According to perturbation theory (r2SCAN), orthorhombic strontium phosphide Sr₃P₄ [Fdd2] has an electronic permittivity, as AMSET was given it of 8.2. According to HSE06, rhombohedral terbium rhodium iodide Tb₇RhI₁₂ [R3̄] (remark: 4f moments left out) has a net magnetic moment of 0.00 μB/atom. At the r2SCAN+U level, Na2Ni3O5 [P-1] (remark: the magnetic order is undecided) shows a largest atomic moment of 1.59 μB and a lead of parallel spins over the best other order of -33 meV per magnetic atom. At the Boltzmann equation in r2SCAN level, rhombohedral PaCF [R3̄m] (temperature: 300) shows a mean lattice thermal conductivity in r2SCAN at 300 K of 8.15 W/(m K), a lattice thermal conductivity in its worst direction at 300 K by the Boltzmann equation in r2SCAN of 4.50 W/(m K), a ratio of the best direction's lattice thermal conductivity to the worst's at 300 K by the Boltzmann equation in r2SCAN of 2.22, a mean width of the phonons, as a share of their frequency, at 300 K by the Boltzmann equation in r2SCAN of 1.74 % and a share of the lattice thermal conductivity that is tunnelling between modes at 300 K by the Boltzmann equation in r2SCAN of 1.84 %. According to perturbation theory (r2SCAN), rhombohedral InZnAsS [R3m] has an electronic permittivity, as AMSET was given it of 8.3. According to HSE06, rhombohedral Rh₂S₃O₁₂ [R3̄] has a theoretical least direct gap of 3.67 eV, a density of 3.87 g/cm³ and an energy above competing phases of -125 meV/atom. Experimentally, it has a density of 3.94 g/cm³. At the Boltzmann equation in r2SCAN+rVV10 level, monoclinic In₄Te₃Se [P2/c] (remark: without scattering by electrons; metallic, and in good metals electrons carry most of the heat; the lattice part leaves out scattering by electrons, so may be too high) shows a ratio of the best direction's lattice thermal conductivity to the worst's at 300 K by the Boltzmann equation in r2SCAN of 1.13, a lattice thermal conductivity in its worst direction at 300 K by the Boltzmann equation in r2SCAN of 1.28 W/(m K) and a mean lattice thermal conductivity in r2SCAN with dispersion forces at 300 K of 1.3 W/(m K). At the phonons at Γ and the response to a field (r2SCAN+rVV10) level, hexagonal LiI shows a static permittivity, as AMSET was given it of 4.8 and a polar phonon's effective energy of 42 meV. According to r2SCAN+rVV10, the (101̄0) surface of hexagonal lanthanum zirconium antimonide La₃ZrSb₅ [P6₃/mcm] has a work function of 3.42 eV. At the r2SCAN+rVV10 level, rhombohedral Na₂ZrO₆H₆ [R3̄] shows a bulk modulus of 37 GPa. According to r2SCAN, with independent particles, orthorhombic Sc-Ni-Zn compound Sc₃Ni₃Zn [Cmcm] has a film's extinction coefficient k at 365 nm of 2.67 and a film's refractive index n at 365 nm of 2.19. According to Boltzmann equation in r2SCAN, monoclinic cobalt manganese sulfide Co₄MnS₈ [C2/m] (remark: without scattering by electrons or spins; metallic, and in good metals electrons carry most of the heat; the lattice part leaves out scattering by electrons, so may be too high) has a ratio of the best direction's lattice thermal conductivity to the worst's at 300 K by the Boltzmann equation in r2SCAN of 6.00, a lattice thermal conductivity in its worst direction at 300 K by the Boltzmann equation in r2SCAN of 2.56 W/(m K) and a mean lattice thermal conductivity in r2SCAN at 300 K of 10.51 W/(m K). According to r2SCAN, cubic calcium neodymium boride CaNdB₁₂ [Fm3̄m] has a width of the clear window above the lowest plasmon of 0.61 eV, a width of the hyperbolic range of photon energy of 0.00 eV, a chroma C* of 15, a lightness L* of 51, a redness a* of -7 and a yellowness b* of -13. At the r2SCAN's bands fitted to HSE06's (with spin-orbit coupling) level, monoclinic MgAg₂GeO₄ [Pc] (temperature: 600, bands: hse06, carriers: electrons, doping: 19) shows a band gap of the bands used, in HSE06 with spin-orbit coupling of 2.10 eV. At the r2SCAN+rVV10 level, hexagonal Zn-Al compound Zn₇Al [P6̄m2] shows a bulk modulus of 85 GPa. According to r2SCAN+rVV10, tetragonal CdSiP₂ [I4̄2d] has a density of 3.99 g/cm³, an energy above competing phases of -121 meV/atom and a cohesive energy of 3.59 eV/atom. When it is measured, the density is 4 g/cm³ (chalcopyrite).